r2SCAN+rVV10 predicts that Zr2CO (space group #123) has a V/N of 12 Å³/atom.
PET-OMat-S (machine-learned potential) gives ScHf4Ti (space group #38) (biaxially strained by +1.2% in the (100) plane) a V/N of 22 Å³/atom.
r2SCAN predicts that In2GaAl2N5 (space group #119) has a min. optical phonon freq. at Γ (imag. as negative) of 91.37 cm⁻¹, an orientationally averaged electronic relative permittivity εr,∞ of 5.777 and a mean long-wavelength refractive index of 2.404.
LDA predicts that VPt (space group P4/nmm) has a density of electronic states g(E) within roughly 0.4 eV on either side of the Fermi level of 0.927 states/eV per atom.
r2SCAN predicts that Li2SrSe2 (space group #164) has a unit-cell edge length a of 4.329 Å, a c of 7.148 Å, a mass density of 3.713 g cm⁻³ and an average nearest-neighbor distance ⟨dNN⟩ of 2.677 Å.
BEEF-vdW gives cubic perovskite cesium magnesium chloride a V/N of 28 Å³/atom.
LAK predicts that Zn2SiGeSb4 (space group I-4) has a calculated E_gap of 0.6 eV.
r2SCAN+SOC gives B2 MnPd (remark: not the ground state) a magnetic moment per atom of 2.3 μ_B/atom.